Calculated properties

NiClI, ultrathin sheet by rSCAN (remark: doubtful) => conduction band minimum below the vacuum level 4.38 eV
GeSb2SeTe3, ultrathin sheet, +2% uniaxial strain along the shortest lattice vector by PBE (remark: doubtful) => conduction band minimum below the vacuum level 5.31 eV